First-principles data

We ran r²SCAN+rVV10 on vacancy-ordered double perovskite ZrCs2Cl6 and found that its net magnetic moment is 0.00 μB/atom.